## ordered Mg0.5Zn0.5O(11-20) surface (P3m1, #156), film thickness 8.2 Å
HSE06@PBE results
ionization potential: 7.21 eV

## Sc2Ge2S5 (P-3m1, #164), nanosheet, 2 monolayers
HSE03 results
ionization potential: 6.15 eV